{"compound": "monoclinic PtZnAg₂O₄", "space_group": "P2/c, monoclinic", "system": "temperature: 300, grain: 50", "method": "DFT (r2SCAN)", "κL along the highest-κ direction at room temperature (r2SCAN, BTE) [W/m-K]": 17.02, "average LTC at room temperature excluding isotope scattering, from r2SCAN Boltzmann transport calculations [W/m-K]": 11.56, "four-phonon scattering fraction for heat-carrying modes at room temperature from the Boltzmann transport equation with r2SCAN [%]": 19.8, "phonon MFP at 50% of cumulative κL at room temperature from the Boltzmann transport equation with r2SCAN [nm]": 98.1, "BTE-calculated LTC along the a axis at room temperature using r2SCAN [W/m-K]": 16.46, "component of the lattice thermal conductivity tensor along b at room temperature (DFT-r2SCAN, BTE) [W/m-K]": 7.19}
{"compound": "monoclinic Sn₄PbZnNa₂", "space_group": "Cc, monoclinic", "method": "DFT (r2SCAN)", "κL along the highest-κ direction at room temperature (r2SCAN, BTE) [W/m-K]": 0.81}
{"compound": "wurtzite beryllium telluride", "space_group": "P6₃mc, hexagonal", "system": "temperature: 300", "method": "DFT (r2SCAN)", "κL along the highest-κ direction at room temperature (r2SCAN, BTE) [W/m-K]": 61.23, "average LTC at room temperature excluding isotope scattering, from r2SCAN Boltzmann transport calculations [W/m-K]": 118.16, "four-phonon scattering fraction for heat-carrying modes at room temperature from the Boltzmann transport equation with r2SCAN [%]": 10.4, "phonon MFP at 50% of cumulative κL at room temperature from the Boltzmann transport equation with r2SCAN [nm]": 138.5, "BTE-calculated LTC along the a axis at room temperature using r2SCAN [W/m-K]": 61.23, "component of the lattice thermal conductivity tensor along b at room temperature (DFT-r2SCAN, BTE) [W/m-K]": 61.23}
{"compound": "monoclinic GeSi₈As₇", "space_group": "P2/m, monoclinic", "method": "DFT (r2SCAN)", "κL along the highest-κ direction at room temperature (r2SCAN, BTE) [W/m-K]": 52.17}
{"compound": "orthorhombic SnAs₃", "space_group": "Pnnm, orthorhombic", "system": "temperature: 300", "method": "DFT (r2SCAN)", "κL along the highest-κ direction at room temperature (r2SCAN, BTE) [W/m-K]": 17.46, "average LTC at room temperature excluding isotope scattering, from r2SCAN Boltzmann transport calculations [W/m-K]": 7.52, "four-phonon scattering fraction for heat-carrying modes at room temperature from the Boltzmann transport equation with r2SCAN [%]": 9.0, "phonon MFP at 50% of cumulative κL at room temperature from the Boltzmann transport equation with r2SCAN [nm]": 45.0, "BTE-calculated LTC along the a axis at room temperature using r2SCAN [W/m-K]": 1.64, "component of the lattice thermal conductivity tensor along b at room temperature (DFT-r2SCAN, BTE) [W/m-K]": 3.02}
{"compound": "triclinic Ta₂Zr₃Hf₂HgO₁₆", "space_group": "P1, triclinic", "system": "temperature: 300", "method": "DFT (r2SCAN)", "κL along the highest-κ direction at room temperature (r2SCAN, BTE) [W/m-K]": 4.77, "average LTC at room temperature excluding isotope scattering, from r2SCAN Boltzmann transport calculations [W/m-K]": 4.27, "four-phonon scattering fraction for heat-carrying modes at room temperature from the Boltzmann transport equation with r2SCAN [%]": 3.6, "phonon MFP at 50% of cumulative κL at room temperature from the Boltzmann transport equation with r2SCAN [nm]": 43.7, "BTE-calculated LTC along the a axis at room temperature using r2SCAN [W/m-K]": 3.73, "component of the lattice thermal conductivity tensor along b at room temperature (DFT-r2SCAN, BTE) [W/m-K]": 4.35}
{"compound": "rock-salt MgSe", "space_group": "Fm-3m", "method": "DFT (r2SCAN)", "κL along the highest-κ direction at room temperature (r2SCAN, BTE) [W/m-K]": 10.68}
{"compound": "tetragonal AlAgGe₂As₄", "space_group": "I4̄, tetragonal", "system": "temperature: 300, grain: 50", "method": "DFT (r2SCAN)", "κL along the highest-κ direction at room temperature (r2SCAN, BTE) [W/m-K]": 10.19, "average LTC at room temperature excluding isotope scattering, from r2SCAN Boltzmann transport calculations [W/m-K]": 9.68, "four-phonon scattering fraction for heat-carrying modes at room temperature from the Boltzmann transport equation with r2SCAN [%]": 12.5, "phonon MFP at 50% of cumulative κL at room temperature from the Boltzmann transport equation with r2SCAN [nm]": 243.2, "BTE-calculated LTC along the a axis at room temperature using r2SCAN [W/m-K]": 10.19, "component of the lattice thermal conductivity tensor along b at room temperature (DFT-r2SCAN, BTE) [W/m-K]": 10.19}